First-principles data

Crystal; Case; Theory; Remark; Result
Co(0001) precovered with one monolayer of H in threefold fcc hollows; reaction MoO2Cl2 → MoOCl2* + O*, 0.84 nm² cell; r2SCAN+rVV10; not checked against measurements; energy of the adsorbed products relative to the separated reactants 1.74 eV
a-WO3 with 4.1 OH/nm² (W native oxide model); "reaction [C4H9O3P]H* + MoO2Cl2 → [C4H9O3P]MoO2Cl* + HCl at a full inhibitor layer of butylphosphonic acid (bound by BuPO3H2 + OH* → PC4H10O3* + H2O; 1.4 per nm²), 1.46 nm² cell, gas at 10 Pa"; transition-state theory on HSE06-D3(BJ)//r2SCAN+rVV10; "not checked against measurements; one patch of a glass that a learned potential made; with estimated vibrations"; "log10(net TOF / s⁻¹) at 250 °C, without competing reactions 1.3; log10(net TOF / s⁻¹) at 400 °C, without competing reactions 0.8; log10(net TOF / s⁻¹) at 550 °C, without competing reactions 0.5"
a-HfO2 (6.7 OH/nm²); "reaction Hf(NMe2)4 → HfC8H24N4(H)* (in which the surface's O-H bond parts, with what it took from the surface in brackets; Hf(NMe2)4 = tetrakis(dimethylamido)hafnium) at a full inhibitor layer of butyl(dimethylamino)dimethylsilane (bound by SiMe2(nBu)(NMe2) + H* → SiC6H15* + C2H7N; 2.5 per nm²), 1.19 nm² cell"; rev-vdW-DF2//r2SCAN+rVV10; "not checked against measurements; one patch of a glass that a learned potential made"; "TS energy relative to separated reactants 0.75 eV; activation energy from the adsorbed state 1.45 eV"
Cu(111) (clean surface); "reaction C8H18O3P* + H2O → OctPO3H2 + OH* at a full inhibitor layer of octylphosphonic acid (bound by OctPO3H2 → PC8H18O3* + ½ H2; 5.4 per nm²), 1.48 nm² cell, gas at 10 Pa"; transition-state theory on optB88-vdW//r2SCAN+rVV10; "r2SCAN+rVV10 missed its lab check on layers' densities and losses; a higher saddle may lie on the way; an unconfirmed saddle; includes a rearrangement of the surface; other bonds change too; with estimated vibrations"; "Ea(from adsorbed state, 250 °C) in the Arrhenius rate law 0.52 eV; log10 of the forward rate constant from the adsorbed state (s⁻¹) at 250 °C 7.5"
clean TiN (100) facet; "reaction Mo(cht)(CO)3 → Mo(cht)(CO)2* + CO* (and then CO leaves to the gas; Mo(cht)(CO)3 = tricarbonyl(cycloheptatriene)molybdenum) at a full inhibitor layer of bis(dimethylamino)dimethylsilane (bound by SiMe2(NMe2)2 → SiC4H12N* + C2H6N*; 1.1 per nm²), less one molecule per cell,, 1.78 nm² cell, gas at 10 Pa"; transition-state theory on r2SCAN+rVV10; "not checked against measurements; a spectator ligand has slipped on or left its metal; with estimated vibrations"; "Ea(from adsorbed state, 250 °C) in the Arrhenius rate law 0.71 eV; log10 of the prefactor of the reaction from the adsorbed state in s⁻¹ at 250 °C 13.1; log10 of the forward rate constant from the adsorbed state (s⁻¹) at 250 °C 6.2; log10(k_−1/s⁻¹) for the reverse step at 250 °C 5.0; log10 of the reaction probability per surface collision at 250 °C 0.0"
Ru(0001) (clean surface); "reaction Ru(C6H6)(chd) → Ru(chd)* + C6H6* (Ru(C6H6)(chd) = (benzene)(1,3-cyclohexadiene)ruthenium) at a full inhibitor layer of bis(dimethylamino)dimethylsilane (bound by SiMe2(NMe2)2 → SiC6H17N2* + ½ H2; 1.9 per nm²), 1.57 nm² cell, gas at 10 Pa"; transition-state theory on rev-vdW-DF2//r2SCAN+rVV10; "not checked against measurements; from a constrained structure, not a true saddle; the inhibitors move aside, over an unknown barrier; the top may be a constrained point on the way into the layer; with estimated vibrations"; "log10(net TOF / s⁻¹) at 150 °C, without competing reactions -11.3; log10(net TOF / s⁻¹) at 250 °C, without competing reactions -9.5"
W(110) (clean surface); inhibitor layer of benzenethiol (bound by PhSH → C6H5S* + ½ H2), 1.48 nm² cell, 0.7 molecules per nm²; r2SCAN+rVV10; -; "average length of the S–W bonds anchoring the molecules to the surface 2.51 Å; average length of the C–W bonds anchoring the molecules to the surface 2.45 Å; average total Bader charge of the largest chemisorbed fragment of a molecule -1.66 e; inhibitor-induced change in the dipole moment of the cell, relative to the uninhibited surface, positive if its positive end points away from the surface 0.51 e Å"
methylated amorphous SiO2 with 2.8 Si-CH3/nm² and 1.4 OH/nm² (model of SiOCH); reaction O-H* + Co(iPr-amd)2 → O-Co(iPr-amd)* + HiPr-amd (Co(iPr-amd)2 = bis(N,N'-diisopropylacetamidinato)cobalt), 1.45 nm² cell, gas at 10 Pa; transition-state theory on optB88-vdW//r2SCAN+rVV10; "r2SCAN+rVV10 missed its lab check on sticking probabilities; one patch of a glass that a learned potential made; the slab may have a lower form"; "log10(net TOF / s⁻¹) at 150 °C, without competing reactions 4.1; log10(net TOF / s⁻¹) at 250 °C, without competing reactions 4.1; log10(net TOF / s⁻¹) at 350 °C, without competing reactions 4.0; log10(net TOF / s⁻¹) at 450 °C, without competing reactions 3.7"